Calculated properties

r²SCAN+rVV10 predicts that a free-standing (011) film of 8 cation layers cut from antipolar orthorhombic (Pbca) Hf0.5Zr0.5O2 (indexed on a 10.0 × 5.2 × 5.1 Å cell, Hf and Zr in alternate planes, with 6 H2O taken up on each face per 73 Å² cell) (remark: not checked against measurements; some molecules are loosely bound and turn easily; sensitive to the arrangement of H) has a mean cation–anion bond length in cation layer 7 (numbered from the higher-vacuum-level side) of 2.142 Å and a mean cation–anion bond length in cation layer 8 (numbered from the higher-vacuum-level side) of 2.135 Å.